Calculated properties

formula & space group & system & experiment & functional & result \\
\hline
Cs2PdCdBr6 & I4/mmm & - & - & DFT-LDA & reflectance (589 nm) 23.69 %; n(589 nm) 2.635; optical extinction coefficient at a wavelength of 589 nm 0.775; n(193 nm) 2.022; optical extinction coefficient at a wavelength of 193 nm 0.786 \\
PdCu & R-3m & at 6 GPa & - & DFT (PBEsol) & reflectance (589 nm) 66.78 %; n(589 nm) 2.106; optical extinction coefficient at a wavelength of 589 nm 3.964; n(193 nm) 1.168; optical extinction coefficient at a wavelength of 193 nm 1.673 \\
BaLaTi2N5 & P4/mmm & +1.5% [001] uniaxial strain & - & BEEF-vdW & reflectance (589 nm) 28.40 %; n(589 nm) 2.938; optical extinction coefficient at a wavelength of 589 nm 0.951; n(193 nm) 2.060; optical extinction coefficient at a wavelength of 193 nm 1.237 \\
PbAl2SnO6 & Amm2 & - & - & HSE06+BSE & reflectance (589 nm) 17.48 %; n(589 nm) 2.437 \\
KNbO3 & Pm-3m & +3% [001] uniaxial strain & unstrained KNbO3 (Amm2): refractive index 2.3 & HSE06+BSE & reflectance (589 nm) 20.94 %; n(589 nm) 2.688 \\
chalcopyrite-type CuPN2 & - & -2.4% [001] uniaxial strain & - & HSE06+BSE & reflectance (589 nm) 17.11 %; n(589 nm) 2.411 \\
TaZr2TiN2 & Amm2 & - & - & r2SCAN meta-GGA & reflectance (589 nm) 49.19 %; n(589 nm) 3.287; optical extinction coefficient at a wavelength of 589 nm 2.739; n(193 nm) 1.911; optical extinction coefficient at a wavelength of 193 nm 2.081 \\
CdHg3MgSe5 & Imm2 & at 1.5 GPa & - & DFT (PBEsol) & reflectance (589 nm) 31.87 %; n(589 nm) 3.320; n(193 nm) 2.188; optical extinction coefficient at a wavelength of 193 nm 1.675 \\